* 6-atom Pd cluster on the β-Si3N4(10-10) surface with NH2 and NH groups at 4.5 and 4.5 per nm², respectively, most stable isomer lying flat on the surface: r²SCAN+rVV10 (remark: a lower flat form between the capping groups may have been missed; the flat form isn't level) shortest Pd-Pd bond length in the cluster 2.45 Å, shortest bond length to surface N 2.20 Å, cluster net charge from Bader analysis -0.33 e, total Hirshfeld spin moment of the cluster 2.0 μ_B, cluster–support adhesion energy, E_adh (gas-phase cluster fixed in the adsorbed geometry as reference, positive for binding) 4.89 eV
* germanium (100) surface, initially bare with p(2×2) buckled dimers, with 0.8 × 10¹⁴ S atoms/cm² adsorbed, removal of one surface atom as GeS(g), surface unit cell of 1.28 nm²: RPBE//r²SCAN+rVV10 (remark: not checked against measurements; an upper bound) E_removal (easiest site found, any ligands from the surface) 1.86 eV
* Zn4SeS3 in P-43m, Sc on Zn's site, an ordered alloy: DD-RSH-CAM (remark: a lower state may be missing; a charge may not be stable; this method missed its lab check on levels) emission FWHM at 300 K for hole capture in charge state 0 0.34 eV
* an As vacancy near the interface of HfO2 on GaAs(110), 5.0 Å into the GaAs from interface 1, the upper (110) face of GaAs against HfO2, at a site bonded to 4 Ga: HSE06 hybrid DFT (remark: one site in one model; one charge is only metastable; this method missed its lab check) 1D configuration coordinate offset ΔQ, charge states +3/+1 14.3 amu^½ Å
* initially bare tetragonal SrTiO3(001), TiO2-ended, after adsorbing 5.0 HCl per nm², reaction HCl(g) → HCl(surface, split or whole), 1.21 nm² cell: HSE06//r²SCAN+rVV10 (remark: not checked against measurements; a rebuilt layer, which a real surface needn't reach) mean ΔE_rxn from zero up to this coverage -1.50 eV, coverage-averaged reaction energy, 2.5 nm⁻² → this coverage -1.40 eV
* wurtzite-structure AlN containing 16.7 at.% zinc and 16.7 at.% hafnium relative to total cations, biaxially strained (+3%) (0001) film, single Al32Zn8Hf8N48 SQS, coherent polarization reversal through the layered hexagonal phase: DFT (PBEsol) (remark: not checked against measurements) polarization switching barrier 121.2 meV per formula unit, total energy change on polarization reversal with the dopant configuration frozen -6.6 meV per formula unit, P_sp (half the switching charge along c) 100.6 μC/cm²
* hydroxylated (-111) surface of monoclinic HfO2 with 2.3 terminal and 2.3 bridging OH groups per nm², F atom (bonded to S; 2.6 Å above the adsorbate-free surface's top heavy atom) of intact adsorbed SF4, adsorption density 0.76 nm⁻²: HSE06 ΔSCF on r²SCAN+rVV10 geometries (remark: not checked against measurements; partly dissociated, with a bond stretched by over 18%; at best metastable, as a reacted form is lower) F 1s core-level shift relative to F bonded to S in gas-phase SF4 (heavy-atom neighbor at 1.56 Å) -2.63 eV
* the reaction Ta(CH3)3Cl2* → Ta(CH3)2Cl2* + CH3* on Al-terminated Al3Ta(110) precovered with 17.9 Ta per nm², 1.4 nm² cell: r²SCAN+rVV10//rev-vdW-DF2 (remark: the same calculation in rev-vdW-DF2 missed its lab check on clean surfaces' barriers; it may split as it lands; DFT didn't follow the whole path; further bonds break past the saddle) E_a from the adsorbed reactant 0.32 eV
* vitreous GeS2, reaction S-S + HBr → S-Br + H-S of one molecule with one S-S bond, at the bond with the most stable TS found: r²SCAN+rVV10 (remark: barely checked against measurements; a learned potential made the glass; probably about 0.2 eV too low, to judge by coupled cluster on molecules) E_a (from the molecule's lowest state next to the bond) 1.05 eV
* adsorbate-free Rh(111), C atom (in C3NiO3; bonded to O and Ni, and to Rh of the surface; one of 2 alike) of the adsorbed product of the step Ni(CO)4 → Ni(CO)3* + CO*, adsorption density 1.01 nm⁻²: PBEsol ΔSCF on r²SCAN+rVV10 geometries (remark: not checked against measurements; the product may have lower forms) C 1s CLS with the bare substrate's work function added, vs. gaseous Ni(CO)4 (C site bonded to O and Ni) -2.93 eV
* 2H-AlN, Tc_{Al}, charge +1, spin 1/2, about Cs symmetry, nucleus: Al with 4 N at 1.87 to 1.92 Å, 2.97 Å from the atom with the most spin, mean of 2 alike: r²SCAN on HSE06 geometries quadrupole coupling constant C_Q(²⁷Al) 4.93 MHz, net spin within the atom's Voronoi cell 0.003 electrons
* amorphous Ga-Zn oxide (Ga:Zn = 1:2), Zn atom (with a share of the trapped electrons; neighbours O at 2.02, 2.03 and 2.16 Å; nearest metal Zn at 2.34 Å; 2.7 Å from the defect) at interstitial H (charge -1; as a hydroxyl; nearest metals Zn at 2.4 Å, Zn at 2.4 Å, Zn at 2.4 Å, Zn at 2.7 Å and Ga at 2.9 Å): HSE06 on r²SCAN geometries (remark: such values missed their lab check; a learned potential made the glass; it may ionize in a larger cell; metals trap two of the electrons, and in HSE06 such forms are almost never as stable as charge +1; includes a lasting rearrangement of the glass) ⁶⁷Zn quadrupole coupling C_Q (eQV_zz/h) -22.1 MHz, quadrupolar asymmetry 0.68
* amorphous In-Zn-O with In:Zn = 5:1, O atom (neighbours In at 2.14 Å (which has 6 O), In at 2.21 Å (5 O), In at 2.27 Å (5 O), In at 2.36 Å (5 O); 1.92 Å from the defect) at an O vacancy (charge +2; the missing O was bonded to 2 In and 1 Zn; nearest metals In at 1.9 Å, Zn at 2.0 Å, In at 2.2 Å, In at 3.0 Å and In at 3.2 Å): r²SCAN with half a core hole (remark: such values missed their lab check; a learned potential made the glass; the structure isn't a minimum in HSE06) O K-edge absorption onset shift relative to the same atom without the defect 0.07 eV, O K-edge NEXAFS centroid shift referenced to the same atom without the defect -0.63 eV
* N2O* → NO* + N* on Ru(0001) with 1.3 hfac ligands per nm² preadsorbed, 1.59 nm² cell, hfac: hexafluoroacetylacetonate: r²SCAN+rVV10//rev-vdW-DF2 (remark: not checked against measurements) Δ_rE for separately adsorbed species -2.38 eV
* α-quartz SiO2(0001) surface with 9.7 geminal OH groups per nm², etch step (*O)SiF3 + HF(g) + MeOH(g) → *OH + CH3OH(g) + SiF4(g) (HF breaking the last Si-O back bond, with MeOH as the proton's relay; once the site has reacted with 1 HF), 1.44 nm² supercell: r²SCAN+rVV10 (remark: not checked against measurements) energy of co-adsorption of both molecules prior to reaction (exothermic negative) -1.41 eV, net energy change from isolated reactants to isolated products -0.20 eV, final-state energy relative to the separated reactants (products still adsorbed) -0.96 eV, energy to remove the two co-adsorbed product molecules to the gas phase 0.76 eV
* amorphous Ga2O3, O atom (bonded to 3 Ga; 3.32 Å from the defect) at an O vacancy with one H 2.3 Å away (charge -1; as H on metal; the missing O was bonded to 3 Ga; the metals nearest to the vacant site are Ga at 1.0 Å, Ga at 1.7 Å, Ga at 3.0 Å, Ga at 3.5 Å and Ga at 3.6 Å): LAK on r²SCAN geometries (remark: such values missed their lab check; a learned potential made the glass; metals trap two of the electrons; includes a lasting rearrangement of the glass) NQCC C_Q for ¹⁷O 5.02 MHz
* CCHCHCHC* → CCHCHCC* + H* on Al-precovered Al/Ir-terminated IrAl(110) (15.6 Al/nm²), 1.02 nm² surface supercell: rev-vdW-DF2 (remark: the surface itself rearranges) C–H distance in the transition state, breaking bond 1.59 Å, TS imaginary mode frequency with a frozen slab (absolute value) 1023 cm-1, zero-point energy correction to the forward activation energy -0.21 eV
* SiTi in Pnma, No. 62, Zr_{Ti}: RPBE on r²SCAN geometries (remark: not checked against measurements) solution energy of Zr relative to bulk Zr and bulk Ti -0.08 eV
* amorphous In-Ga-O with In:Ga = 1:5, Ga atom (bonded to 6 O at 1.95 to 2.08 Å), pristine structure from quench run 7: r²SCAN with semicore states (remark: such values missed their lab check; a learned potential made the glass) ⁷¹Ga QCC (C_Q) 15.7 MHz
* Cl_O in amorphous In-Ga-Zn-O (In:Ga:Zn = 1:3:2), average over sites: HSE06 hybrid DFT (remark: a learned potential made the glass; not checked against measurements) Fermi level, counted upwards from the conduction band minimum, at which the ion takes two electrons and parts into a neutral O vacancy and a distant ion (charge +1) 0.02 eV
* Sn-doped polar orthorhombic HfO2 (Pca2₁) with Sn on 6.25% of cation sites, (111) thin film, -2% epitaxial strain, one Hf30Sn2O64 SQS supercell, lowest unconstrained path found for ferroelectric switching of 32 f.u.: HSE06 on r²SCAN+rVV10 geometries (remark: not checked against measurements) polarization switching barrier 27.4 meV per formula unit
* bare Al(111), ordered monolayer of the phosphonic acid C12H27O3P (R-PO(OH)2 → RPO3* + H2, R = dodecyl): rev-vdW-DF2 (remark: this kind of calculation missed its lab check; at one density or more, the molecules pull a cation off the surface, and may etch it) most stable coverage by energy per molecule (among 3.63, 4.15 and 4.84) 4.84 molecules/nm²
* Al3Nb in I4/mmm, No. 139, Na_{Al}, lowest-energy inequivalent site: r2SCAN meta-GGA net Bader charge of sodium 0.70 e, Na site moment, m(Na) 0 μ_B, V_rel 7.1 Å3, closest Na-Nb contact 2.81 Å, closest Na-Al contact 2.88 Å
* H at an interstitial site in amorphous In-Si oxide (In:Si = 14:1 at. ratio), charge +1, H bonded to an O whose In neighbours lie at 2.21, 2.22, 2.26 Å, next O at 1.53 Å from the H: r2SCAN meta-GGA (remark: a learned potential made the glass; this method's wavenumbers just missed their lab check) O-H stretching mode frequency (harmonic) 2541 cm-1, d(O–H) 1.026 Å, Bader charge of the hydrogen atom 0.63 e
* non-crystalline In–Ga–Zn oxide with [In]:[Ga]:[Zn] = 2:1:1, In atom (bonded to 5 O; to 6 O without the defect; 3.84 Å from the defect) at an O vacancy with one H 2.1 Å away (charge -1; as H on metal; the missing O was bonded to 2 In and 1 Ga; the metals nearest to the vacant site are Ga at 1.5 Å, In at 1.7 Å, In at 2.3 Å, Ga at 3.8 Å and In at 3.9 Å): r2SCAN meta-GGA (remark: such values missed their lab check, which had only other elements; a learned potential made the glass; metals trap two of the electrons, and in HSE06 such forms are almost never as stable as charge +1) ¹¹⁵In NQCC (C_Q) 270 MHz, quadrupolar asymmetry 0.26
* gaseous Ta(O)Me, name: methyloxotantalum: PBE0-D3(BJ)//ωB97X-D3(BJ) (remark: not checked against measurements; lacks much of the ion's spin-orbit lowering) EA (adiabatic) 1.17 eV
* non-crystalline In–Ga–Zn oxide with [In]:[Ga]:[Zn] = 3:1:1, O atom (bonded to 4 In; 3.17 Å from the defect) at an O vacancy (charge +2; the missing O was bonded to 2 In and 1 Ga; nearest metals Ga at 2.1 Å, In at 2.2 Å, In at 2.3 Å, In at 3.2 Å and Zn at 3.3 Å): LAK on r²SCAN geometries (remark: such values missed their lab check; a learned potential made the glass; includes a lasting rearrangement of the glass) NQCC C_Q for ¹⁷O 1.35 MHz
* capture of a free electron by vapor-phase Sc(NCO)3 with dissociation to Sc(NCO)2⁻ + NCO: CCSD(T)//ωB97X-D3(BJ) (remark: not checked against measurements; spin-contaminated) reaction threshold energy from thermochemistry at 0 K 3.69 eV
* amorphous In-Ga-Zn oxide (In:Ga:Zn = 1:4:1), O atom (bonded to 1 In, 2 Ga and 1 Zn; 2.57 Å from the defect) at an O vacancy (charge 0; the missing O was bonded to 1 In, 2 Ga and 1 Zn; nearest metals Ga at 1.5 Å, Zn at 1.7 Å, Ga at 2.3 Å, In at 2.3 Å and Ga at 3.5 Å): r2SCAN meta-GGA (remark: such values missed their lab check; a learned potential made the glass) NQCC C_Q for ¹⁷O -3.00 MHz, quadrupolar asymmetry 0.21
* rearranged form of bare monoclinic ZrO2(001), after replacing 8.4 O per nm² by S, surface unit cell of 1.07 nm²: rev-vdW-DF2//r²SCAN+rVV10 (remark: a rebuilt layer, which a real surface needn't reach) ΔE_vac vs. the unmodified surface (referenced to the potential deep in the slab) 0.81 eV
* non-bridging O bonded to one Al, replaced by Cl, near the interface of a-Al2O3 on single-layer MoS2, in the amorphous Al2O3, 0.3 Å away from interface 2: HSE06+D3(BJ) (remark: one site in one model) integrated spin density in charge state 0 0.00 μ_B, closest-neighbor bond length of the Cl atom, to Al, charge state 0 2.110 Å, IAO partial charge on Cl (charge state 0) -0.33 e
* surface reaction SiH2I2* → SiH2I* + I* on CsCl-type RuSi (110), Ru/Si-terminated, carrying 14.4 Si per nm² beforehand, 0.97 nm² surface supercell: RPBE//rev-vdW-DF2 (remark: the reactant is unbound in this method, so this means little) E_a from the adsorbed reactant 0.88 eV